Y2ZrInC (space group P4/mmm, #123); r²SCAN; zz component of the In electric-field-gradient tensor in its principal axis system: -4.86 ×10²¹ V/m²; EFG asymmetry parameter η at the In site: 0.00; magnitude of e²qQ/h at the In site: 90.8 MHz; frequency of the uppermost In NQR line: 15.1 MHz; zz component of the C electric-field-gradient tensor in its principal axis system: -0.82 ×10²¹ V/m²; EFG asymmetry parameter η at the C site: 0.00
AuInSnS3 (space group Cmcm); r²SCAN; computed volume deformation potential of the minimum direct band gap: 3.59 eV; bulk modulus: 44.8 GPa
LaMgGa (space group P-62m); r²SCAN; Re(ε) at 633 nm: -5.4; imaginary dielectric function ε2(633 nm): 29
Sc3MgIr8 (space group P3m1, #156); r²SCAN; mean Bader basin volume V_Bader of Sc: 10.6 Å^3; mean Bader basin volume V_Bader of Mg: 5.8 Å^3; mean Bader basin volume V_Bader of Ir: 20.0 Å^3
BaPt(PO4)2 (space group C2/m); r²SCAN; elastic stiffness C11: 104 GPa; elastic stiffness C12: 43.3 GPa; elastic stiffness C13: 28.3 GPa; elastic stiffness C22: 213 GPa; elastic stiffness C23: 87.1 GPa; elastic stiffness C33: 133 GPa
SrLa2Pt (space group R3m, #160); r²SCAN; mean Bader basin volume V_Bader of Sr: 44.7 Å^3; mean Bader basin volume V_Bader of La: 37.7 Å^3; mean Bader basin volume V_Bader of Pt: 38.4 Å^3
C13H13F3O2 (space group P-1); r²SCAN+rVV10; effective mass of electrons: 28.00 m_0
K2MgPuS4 (space group P2/m); r²SCAN; net magnetic moment μ: 0.50 Bohr magnetons per atom